DFT results

Task: estimate the r²SCAN+rVV10 shifted to the HSE06 gap result for SbXeF₇ (P2₁/c).
Answer: photon energy hν at the 1 per micron onset of direct absorption 4.92 eV, calculated onset energy in excess of the band gap Eg 0.23 eV, photon energy hν at the 10 per micron onset of direct absorption 5.94 eV, α_dir(589 nm) 0.00 per μm and ideal solar cell efficiency for a 0.5 μm thick absorber with direct absorption only 0.0 %

Q: What does r²SCAN+U shifted to the HSE06 gap give for BeVF₄ (Cmcm)?
A: The photon energy hν at the 1 per micron onset of direct absorption is 5.91 eV, the calculated onset energy in excess of the band gap Eg is 1.28 eV, the photon energy hν at the 10 per micron onset of direct absorption is 6.19 eV, the α_dir(589 nm) is 0.00 per μm and the ideal solar cell efficiency for a 0.5 μm thick absorber with direct absorption only is 0.0 %.

Q: What does r²SCAN shifted to the HSE06 gap give for Li₂RaGeS₄ (I4̄2m)?
A: The photon energy hν at the 1 per micron onset of direct absorption is 4.35 eV, the calculated onset energy in excess of the band gap Eg is 0.99 eV, the photon energy hν at the 10 per micron onset of direct absorption is 4.67 eV, the α_dir(589 nm) is 0.00 per μm and the ideal solar cell efficiency for a 0.5 μm thick absorber with direct absorption only is 0.1 %.

Task: estimate the r²SCAN shifted to the HSE06 gap result for YAl2CmO6 (Imm2).
Answer: photon energy hν at the 1 per micron onset of direct absorption 5.49 eV, calculated onset energy in excess of the band gap Eg 0.44 eV, photon energy hν at the 10 per micron onset of direct absorption 6.49 eV, α_dir(589 nm) 0.00 per μm and ideal solar cell efficiency for a 0.5 μm thick absorber with direct absorption only 0.0 %